Calculated properties

Compound; Space group; Theory; Remark; Result
TiTaIn₂; #123; BLYP; doubtful: it includes the strain energy of another functional's geometry; formation energy per atom 0.16 eV/atom
BaO₄Br₂; #68; MACE-MPA-0+D3(BJ) (machine-learned potential); -; minimum optical phonon frequency ω_min at the Γ point (imaginary modes negative) 60.40 cm^-1
LuScGe₂O₇; #5; HSE; -; minimum optical phonon frequency ω_min at the Γ point (imaginary modes negative) 88.79 cm^-1
copper thiophosphate; #215; HSE; -; formation energy per atom -0.36 eV/atom
In4Al2NP5; Pm; GFN1-xTB (tight binding); -; atomic volume 23.0 Å^3/atom
Na₂CuPS₄; #82; PET-OMAD-S (machine-learned potential); -; "c11 66.78 GPa; c12 31.41 GPa; c13 32.19 GPa; c33 27.14 GPa; c44 16.86 GPa"
ZnCd2Al2Te6; P1; SG4; -; calculated direct band gap 1.415 eV
ordered Hf₀.₅Ti₀.₅Ir₃; #225; r²SCAN; -; formation energy per atom -0.79 eV/atom
ordered Li₂S₀.₅Se₀.₅; #123; HSE; -; calculated direct band gap 4.019 eV
NaLi₂BiBr₆; #148; GGA-PBEsol; -; ε(0) 10.3
NiAu₂Zn; #225; r²SCAN; -; "density of electronic states g(E) within roughly 0.2 eV on either side of the Fermi level 0.443 states/eV per atom; Fermi-surface average of v_F 7.935 10⁵ m/s; direction-averaged Drude plasma frequency 7.388 eV; (ρλ)_avg over directions 7.632 10⁻¹⁶ Ω m²"
W3CrSi2C6; P3m1; GGA-PBEsol; -; magnetization M 0.13 μB per atom